DFT results

crystal & space group & functional & band gap of the bands used, in HSE06 with spin-orbit coupling [eV] \\
\hline
ScCdCuTl2Te4 & No. 8 & r2SCAN's bands fitted to HSE06's (with spin-orbit coupling) & 1.23 \\